DFT results

Calculations on the (111) surface of NdNiGe2 (space group Cmcm) (no spin) with r2SCAN meta-GGA yield a work function of 4.04 eV.
Calculations on Ba1 O6 Pb1 Ti2 (space group I4mm) with r²SCANh yield an electronic contribution to the dielectric constant of 5.39, a minimum optical phonon frequency at q = 0 of 80 cm-1 and a highest Γ-point phonon frequency including LO–TO splitting of 826 cm-1.